Simulation summary

hybrid DFT (HSE06) gives TlAgMnCl₅ [P-1] a computed band gap Eg of 0.6 eV.
DFT (r2SCAN) gives PbSnO4 [Cmmm] a computed band gap Eg of 0.2 eV.
r2SCAN+rVV10 gives TlCeAuSe₃ [Cmcm] a computed band gap Eg of 0.6 eV.
DFT (r2SCAN) predicts that Ca2Rh4Ge3Sb [P-4m2] has a computed band gap Eg of 0.0 eV.
GW (G0W0 from r2SCAN) gives tilasite (CaMg(AsO₄)F) a computed band gap Eg of 7.8 eV.
hybrid DFT (HSE06) predicts that Li₄U₃NpS₈ [R-3m] has a computed band gap Eg of 0.0 eV.
hybrid DFT (HSE06) gives β-Tl₄CrI₆ a computed band gap Eg of 2.5 eV.
hybrid DFT (HSE06) gives Tl₃Ac₂BiS₆ [C2/m] a computed band gap Eg of 2.0 eV.
hybrid DFT (HSE06) gives Tl₃BiPo [P2₁/m] a computed band gap Eg of 0.0 eV.
DFT (r2SCAN) predicts that Mo₅Fe [Cmmm] has a computed band gap Eg of 0.0 eV.
hybrid DFT (HSE06) predicts that Cu₂NiGeSe₄ [C2] has a computed band gap Eg of 0.8 eV.
r2SCAN+U predicts that Sr₂HoCu₂GaO₇ [Ima2] (remark: 4f levels left out) has a computed band gap Eg of 1.2 eV.
hybrid DFT (HSE06) gives BaLa₄Se₆ [Cmcm] a computed band gap Eg of 0.0 eV.
r2SCAN+rVV10 gives Cu3NbTe3Se [R3m] a computed band gap Eg of 1.0 eV.
hybrid DFT (HSE06) gives Nb₅N₆ [P6₃/mcm] a computed band gap Eg of 0.0 eV.
r2SCAN+rVV10 gives Tl3CeAc2Te6 [C2/m] a computed band gap Eg of 1.1 eV.
hybrid DFT (HSE06) predicts that Sr7H12Br2 [P-6] has a computed band gap Eg of 4.8 eV.
hybrid DFT (HSE06) gives Rb₂HgCdBr₆ [C2/m] a computed band gap Eg of 1.8 eV.
hybrid DFT (HSE06) predicts that anti-K2NiF4-type Ba₄Bi₂O has a computed band gap Eg of 1.1 eV.
hybrid DFT (HSE06) predicts that Fr₂SnAs₂S₆ [P-3m1] has a computed band gap Eg of 1.2 eV.
DFT (r2SCAN) predicts that ZrRuPdGa [I-4m2] has a computed band gap Eg of 0.0 eV.
hybrid DFT (HSE06) gives Ba2Cu2FeO6 [R-3m] a computed band gap Eg of 0.0 eV.
hybrid DFT (HSE06) gives Sc2CBr2 [R-3m] a computed band gap Eg of 1.5 eV.
hybrid DFT (HSE06) gives Sr3UN4 [P2/c] a computed band gap Eg of 2.6 eV.
hybrid DFT (HSE06) predicts that RbCoF3 [Pm-3m] has a computed band gap Eg of 5.1 eV.
hybrid DFT (HSE06) predicts that CuTi₄Se₈ [F-43m] has a computed band gap Eg of 0.0 eV.
hybrid DFT (HSE06) gives Rb₂CuAuF₈ [Immm] a computed band gap Eg of 3.2 eV.
hybrid DFT (HSE06) predicts that Cs₂Nb₃O₅Cl₇ [C2/c] has a computed band gap Eg of 3.7 eV.
hybrid DFT (HSE06) predicts that Au2Al2Sn [P63/mmc] has a computed band gap Eg of 0.0 eV.
hybrid DFT (HSE06) predicts that Sr₃RhO₆ [C2/m] has a computed band gap Eg of 1.3 eV.
hybrid DFT (HSE06) predicts that Na₂BaPbO₄ [I-42m] has a computed band gap Eg of 3.1 eV.
hybrid DFT (HSE06) gives NaScSn2Cl8 [P2/m] a computed band gap Eg of 3.5 eV.